Calculated properties

1. rupture of the Hf–N bond of HfF$_{3}$-NH$_{2}$ (a molecular model of the oxidised surface of hafnium nitride) by the OH⁻ anion in water, hydrolysis in 1 M etchant with 3 extra explicit solvent waters: ωB97M-V/SMD//B3LYP-D4 (remark: this method missed its lab check; the metal has fewer neighbors than in many solids, so may react far more easily than its film; the metal may hold too few waters; ωB97M-V's barriers on metals are below measured ones) gas-phase electronic part of the Gibbs energy barrier at 25 °C 54.8 kJ/mol, continuum solvation part of the Gibbs energy barrier at 25 °C -14.3 kJ/mol, zero-point part of the Gibbs energy barrier at 25 °C 3.0 kJ/mol, thermal enthalpy part of the Gibbs energy barrier at 25 °C -3.7 kJ/mol, entropic (-TΔS) part of the Gibbs energy barrier at 25 °C 9.6 kJ/mol